{"compound": "hydroxylated m-ZrO₂(1̄11) slab with 4.5 bridge-bonded OH per nm² of surface", "system": "surface Zr atom (bonded to 7 O, and to O of the adsorbate; 1.2 Å below the adsorbate-free surface's top heavy atom) beside intact adsorbed dicobalt hexacarbonyl tert-butylacetylene, adsorbed at an areal density of 0.75/nm²", "method": "r2SCAN on r2SCAN+rVV10 geometries", "remark": "at best metastable, as a reacted form is lower", "Q_Bader of Zr (ground state) [e]": 2.69}